Computed values

compound & space group & system & functional & net magnetization [μ_B/atom] \\
\hline
VF4 & P21/c & spins alternating (001) planes & TASK & 0.00 \\
V2SSe3 & Pmm2 & on the lattice of Mo2SSe3 & vdW-DF-C09 & 0.27 \\
Mo₂CaO₄ & I4₁/amd, #141 & - & DFT (r2SCAN) & 0.00 \\
CoFeAl & I4mm & - & revTPSS & 1.16 \\